First-principles data

| Formula | Symmetry | Case | Method | Remark | Result |
|---|---|---|---|---|---|
| beta-gallium oxide | - | complex formed by a Be-for-Ga substitution and Li at an interstitial site, charge +1, spin 1/2, on the Ga site with 4 O at a mean 1.84 Å, about Cs symmetry, nucleus: Be with 3 O at 1.56 to 1.58 Å and 1 Li at 2.34 Å, part of the defect, 2.74 Å from the atom with the most spin | DD-PBE0 on HSE06 geometries | - | isotropic ⁹Be hyperfine coupling a 0.39 MHz; axial ⁹Be hyperfine coupling b (A∥ = a + 2b) -0.44 MHz; quadrupole coupling eQVzz/h of ⁹Be 2.06 MHz; net spin on the atom (in its Voronoi cell) -0.002 electrons |
| transfer of one chlorine atom from Al(CH3)2Cl* to the surface, leaving Al(CH3)2*, on CoAl(110) (Al/Co-terminated, 6.6 preadsorbed CO/nm²) | - | in-plane cell area 0.91 nm² | r²SCAN+rVV10//rev-vdW-DF2 | the same calculation in rev-vdW-DF2 missed its lab check on clean surfaces' barriers; the slab's lower magnetic state isn't used; it binds differently on the clean surface; the clean surface's value is doubtful | energy of the transition state less that on the clean surface, both relative to the gas 1.10 eV |
| α-cristobalite SiO2(101) surface with 4.9 single silanol groups/nm² | - | reaction O-BH2* + NH3 → O-BH(NH2)* + H2 (co-reactant's ligand exchange; following O-H* + BH3 → O-BH2* + H2; the grafted B is bonded to one O of the surface), in-plane supercell area of 1.63 nm² | r²SCAN+rVV10 | - | length of the new B-N bond in the product 1.41 Å; length of the new H-O bond in the product 0.98 Å |
| hydroxylated monoclinic HfO2(-111), with 2.3 terminal OH and 2.3 bridging OH per nm² | - | O atom (in C12H27HfO3; bonded to C and Hf) of the adsorbed product of the step O-H* + Hf(OtBu)4 → O-Hf(OtBu)3* + tBuOH, coverage 0.76 per nm² | HSE06 ΔSCF on r²SCAN+rVV10 geometries | not checked against measurements; the product may have lower forms | core-level O 1s binding-energy shift (relative to O bonded to C and Hf in gaseous Hf(OtBu)4) -0.06 eV |
| Al3Sc | Pm-3m | randomly placed Ru atoms on Al sites, 5.8 per 100 lattice sites, or 8% of the Al sites, atoms at rest, averaged over directions | PBEsol + Kubo-Greenwood | - | residual resistivity 114 μΩ cm; residual resistivity per defect concentration 20 μΩ cm per % of sites |
| amorphous In-Ga-Zn oxide (In:Ga:Zn = 4:1:1) | - | O atom (bonded to 2 In and 1 Ga; 3.69 Å from the defect) at an O vacancy (charge +2; the missing O was bonded to 2 In and 1 Ga; nearest metals In at 2.0 Å, Ga at 2.1 Å, In at 2.7 Å, Zn at 3.1 Å and Ga at 3.1 Å) | LAK on r²SCAN geometries | such values missed their lab check; a learned potential made the glass | quadrupole coupling C_Q of ¹⁷O 4.37 MHz |
| (10-10)-oriented β-Si3N4 with 4.5 NH2 and 4.5 NH surface species per nm² | - | band of the wag of NH2 bonded to Si (mixed with the motion of the slab's own bonds; 6 modes per cell) at the reacting site before the step N-H* + HfCl4 → N-HfCl3* + HCl, in-plane cell area of 1.3 nm² | rev-vdW-DF2 | not checked against measurements; less sure, as it couples to atoms that were held | infrared intensity (per cell, field normal to the surface) 180 km/mol |
| monolayer H-terminated Ge(110) (one H per top Ge atom) after adsorbing 2.9 HCl molecules per nm² | - | surface area of 1.36 nm² per cell | r²SCAN+rVV10 | a rebuilt layer, which a real surface needn't reach | mean Bader charge (added H bonded to 1 Ge) -0.29 e; mean H-Ge bond length (added H bonded to 1 Ge) 1.528 Å |
| amorphous In-Ga mixed oxide with a molar In-to-Ga ratio of 3:1 | - | O atom (bonded to 3 In; to 4 In without the defect; 3.06 Å from the defect) at interstitial H (charge -1; as a hydroxyl; nearest metals In at 2.6 Å, In at 2.6 Å, In at 2.7 Å, In at 2.7 Å and In at 3.1 Å) | r²SCAN | such values missed their lab check; a learned potential made the glass; metals trap two of the electrons, and in HSE06 such forms are almost never as stable as charge +1; includes a lasting rearrangement of the glass | quadrupole coupling C_Q of ¹⁷O 5.20 MHz; field-gradient asymmetry η 0.43 |
| amorphous Ga-Zn oxide (Ga:Zn = 1:5) | - | O atom (bonded to 4 Zn; 3.78 Å from the defect) (the higher in coupling of 2 such) at interstitial H (charge -1; as a hydroxyl; nearest metals Zn at 2.3 Å, Zn at 2.4 Å, Zn at 2.6 Å, Ga at 2.6 Å and Zn at 2.6 Å) | r²SCAN | such values missed their lab check; a learned potential made the glass; metals trap two of the electrons, and in HSE06 such forms are almost never as stable as charge +1; includes a lasting rearrangement of the glass | quadrupole coupling C_Q of ¹⁷O 2.16 MHz; field-gradient asymmetry η 0.31 |
| dissociation of adsorbed (CH3)3CNH2 into adsorbed (CH3)3CNH and H on Mo(110) with 2.3 preadsorbed Cp ligands per nm² | - | in-plane cell area 1.75 nm² | r²SCAN+rVV10//rev-vdW-DF2 | the same calculation in rev-vdW-DF2 missed its lab check on clean surfaces' barriers | activation barrier from the adsorbed reactant 0.77 eV |
| wurtzite GaN | P63mc | Fe on Ga's site next to In on Ga's site, charge 0, spin 5/2, about Cs symmetry, nucleus: N with 2 Ga at 1.93 Å, 1 Fe at 1.95 Å and 1 In at 2.10 Å, 1.95 Å from the atom with the most spin | HSE | - | isotropic ¹⁴N hyperfine coupling a 5.80 MHz; axial ¹⁴N hyperfine coupling b (A∥ = a + 2b) 0.90 MHz; quadrupole coupling eQVzz/h of ¹⁴N -0.67 MHz; field-gradient asymmetry η 0.04; net spin on the atom (in its Voronoi cell) 0.176 electrons; net s spin on the atom (in its PAW sphere) 0.011 electrons |
| HfZrO4 | P21 | Zn on Zr's site, an ordered alloy | r²SCAN | this charge state isn't settled | distance from the Zn atom to its nearest neighbour, O (charge +1) 1.99 Å; displacement of the Zn atom from the lattice site (charge +1) 0.21 Å |
| wet-etch step in which aqueous OH⁻ breaks the Zr-O bond of the ZrO2 cluster model ZrF3-OZr(OH)3 | - | hydrolysis in 1 M etchant with 3 extra explicit solvent waters | ωB97M-V/C-PCM//B3LYP-D4 | this method missed its lab check; the metal has fewer neighbors than in many solids, so may react far more easily than its film; the metal may hold too few waters; ωB97M-V's barriers on metals are below measured ones; forms with a further bridge, which can be much lower, were left out | Gibbs energy barrier at 25 °C (largest rise from the reactants or any minimum reached first) 78.7 kJ/mol; log10 of the Eyring rate per bond in s⁻¹ (25 °C, 1 mol/L of etchant) -1.0 |
| Al_Si near the SiO2/Al0.25Ga0.75N polar-face interfaces | - | d = 2.4 Å into a-SiO2 from the metal-polar (0001) Al0.25Ga0.75N interface (#1), 4 O nearest neighbours | HSE | one site in one model; this method missed its lab check | transition level above valence band of Al0.25Ga0.75N (0/-1) 0.27 eV; transition level below conduction band of Al0.25Ga0.75N (0/-1) 3.45 eV; transition level above valence band of amorphous SiO2 (0/-1) 1.28 eV; transition level below conduction band of amorphous SiO2 (0/-1) 6.20 eV |
| monoanion [TeF3(OH)2]⁻ in water solution | - | singlet complex with a distorted square-pyramidal structure | ωB97M-V/SMD//B3LYP-D4 with no outer waters | - | lowest Wiberg bond order from Te to F 0.36; highest Wiberg bond order from Te to F 0.41; lowest Wiberg bond order from Te to hydroxide 0.64; highest Wiberg bond order from Te to hydroxide 0.71 |